- Si(001) surface with 1 added Al and 2 added O (configuration 059077): PBEsol energy change from the start -1.19 eV